Simulation summary

Compound & Space group & Functional & Remark & Mean atomic volume [Å^3/atom] \\
\hline
Fe2CoPt & Cmcm & SevenNet-l3i5 (machine-learned potential) & doubtful: it relaxed to a cell whose proportions differ from the given one's by over 8% & 12.4 \\